First-principles data

compound & symmetry & case & method & remark & result & observed \\
\hline
Ti2HfN3 & No. 71 & (001) slab, 13.9 Å film & DFT-PBE & - & work function Φ 3.25 eV & - \\
Si3GeO8 & Cmmm & neutral Ge-on-Si antisite (site 1 of 2), 24-atom cell, from the pure elements & DFT-r2SCAN & doubtful & formation energy 3.40 eV & - \\
Cu3Se2 & P-421m & (100) surface, 6.4 Å film & DFT-PBE & - & work function Φ 5.35 eV & - \\
Ge5Si7 & No. 156 & neutral Ge monovacancy (VGe) (site 1 of 5), 36-atom cell & DFT-PBEsol & doubtful: the moment doesn't fit the electron count, so bands are partly filled on this k-mesh & net μ_spin per cell 0.729 μB; largest single-site spin moment (m_max) 0.101 μB & - \\
ordered GaSe0.5S0.5 & No. 187 & Ge on the Ga site (GeGa) (next to 1 Ga and 3 S), 1 in 16 & PBE+D3 & doubtful: it includes the strain energy of another functional's geometry & substitution energy 1.66 eV & - \\
CuPt-type In0.5Ga0.5P & - & (11-20) slab, 6.0 Å film & DFT (LDA) & - & CBM depth below vacuum 5.01 eV & - \\
MoNbW2Ge2Si6 & No. 6 & - & DFT-PBEsol & - & average nearest-neighbor distance around Mo (CN = 10) 2.651 Å; average nearest-neighbor distance around Nb (CN = 10) 2.663 Å & - \\
ordered Si0.5Ge0.5 & No. 51 & neutral Ge monovacancy (VGe), 32-atom cell, Ge-rich & DFT-PBEsol & - & formation energy 2.99 eV & - \\
Al5Co2 & No. 194 & - & DFT-r2SCAN & doubtful: the average over energy may be far from the value at the Fermi level itself, and can even change the other way & mean density of states in a window of roughly ±0.4 eV centred on E_F 0.256 states/eV per atom & - \\
VNb2Ta3N6 & No. 157 & - & PET-OMAD-S (machine-learned potential) & - & bulk modulus B_0 285 GPa & - \\
Bi2Te3 & No. 166 & - & PBE+D3(BJ) & doubtful: the gap is so narrow that the bands may be inverted & electron effective mass m* 0.09 mₑ & electron mass 0.58 m_e (tetradymite, density-of-states) \\
Ta2BP & R-3m & (11-20) surface, 8.3 Å film & DFT-PBE & - & work function Φ 4.18 eV & - \\
ordered Zn0.75Cd0.25Te & No. 215 & - & DFT (LDA) & - & volume 28.5 Å3/atom & - \\
Cr2Mo2CN3 & No. 156 & - & DFT-PBEsol & - & mean density of states in a window of roughly ±0.4 eV centred on E_F 0.517 states/eV per atom & - \\
NiPtGe2 & No. 31 & (100) slab, 7.2 Å film & DFT-PBE & - & surface energy σ 1.24 J/m^2 & - \\
wolframite-type MgWO4 & P2/c & (010) surface, 11.5 Å film & DFT-HSE06 & - & computed band gap E_g 4.96 eV & bulk MgWO4 (wolframite, P2/c): band gap 4.06 eV (direct, optical absorption) \\